Calculated properties

[PET-OMat-S (machine-learned potential)] Y2SbTe(11-20) surface (#166), film 8.6 angstroms in thickness: surface energy per unit area = 0.84 J/m^2
[DFT (LDA)] ScIn2N3(10-10) surface (#164), film 8.5 angstroms in thickness (remark: doubtful: it includes the strain energy of another functional's geometry): surface energy per unit area = 2.84 J/m^2